r²SCAN predicts that ordered ZrSn0.125Si0.875 (No. 2) has an E_f of -0.9 eV/atom. HSE06 predicts that ZnAlAsSe (No. 25) has an E_f of -0.7 eV/atom. r²SCAN predicts that the niobium selenide Nb2Se3 (No. 11) has an E_f of -1.0 eV/atom. As measured, ZrO2 (baddeleyite, P21/c) has a formation enthalpy of -258.2 kcal/mol, or -3.732 eV/atom. r2SCAN+rVV10 predicts that polar orthorhombic ZrO2 has an E_f of -3.8 eV/atom. r²SCAN predicts that Nb2Fe3Ga (P63/mmc) has an E_f of -0.2 eV/atom. r2SCAN+rVV10 predicts that the praseodymium samarium sulfide PrSmS3 (No. 62) has an E_f of -2.4 eV/atom. r2SCAN+rVV10 predicts that Zr5As2Te4 (No. 166) has an E_f of -1.2 eV/atom. Measurements on SnO2 (tetragonal, P42/mnm) find a formation enthalpy of -577.6 kJ/mol, or -1.995 eV/atom (298.15 K). r²SCAN gives the tin oxide SnO2 (No. 43) an E_f of -1.3 eV/atom.